DFT results

r2SCAN on r2SCAN+rVV10 geometries predicts that a surface Cu atom (bonded to 9 Cu, and to Si of the adsorbate; level with the adsorbate-free surface's top heavy atom) beside the adsorbed product of the step SiH4 → SiH3* + H* on clean Cu(111) surface (adsorbed at an areal density of 1.14/nm²) (remark: the product may have lower forms) has a Bader charge of Cu (ground state) of -0.06 e and a Bader charge of Cu (with the core hole, counting its charge) of 0.45 e.